Calculated properties

Compound & Space group & Case & Functional & Remark & Surface energy [J/m2] \\
\hline
Sc2Ag2C & R-3m & (11-20) surface, 9.7 Å film & PET-OMAD-S (machine-learned potential) & - & 1.26 \\
OsAl & Pm-3m & (110) surface, 12.7 Å film & HSE06 hybrid DFT & doubtful: it includes the strain energy of another functional's geometry & 2.70 \\
MgY2Ag & P4/mmm & (110) surface, 13.0 Å film & HISS & doubtful: it includes the strain energy of another functional's geometry & 1.08 \\
Zr₄CoPt & I422, #97 & (100) facet, film 9.7 angstroms in thickness & r²SCAN+rVV10 & - & 2.14 \\